Calculated properties

Calculations on an As dangling bond (backed by two Ga and one In) with added OH near the interface of Al2O3 on In0.5Ga0.5As(110) (0.6 Å into the In0.5Ga0.5As from interface 1, the upper (110) face of In0.5Ga0.5As against Al2O3) with r²SCAN (remark: one site in one model; shallow levels aren't counted; a lower structure may be missing; the passivant doesn't stay bonded at the defect; the defect moves or rebonds away from this site; its depth differs with its charge) yield a stable charge across the gap of In0.5Ga0.5As of -2 e.
Calculations on In on P's site near the interface of pseudomorphic In0.5Ga0.5As on InP(001) (5.2 Å into the InP from interface 1, at a site bonded to 4 In) with r²SCAN (remark: one site in one model; shallow levels aren't counted) yield a stable charge across the gap of In0.5Ga0.5As of 0.00 e.